Computed values

With DFT-HSE06, we obtain for BaSr3I4Br4 (Pm) (remark: doubtful: it includes the strain energy of another functional's geometry) a ΔH_mix relative to BaIBr (Pnma) and SrIBr (Pnma) of 3.493 meV/atom.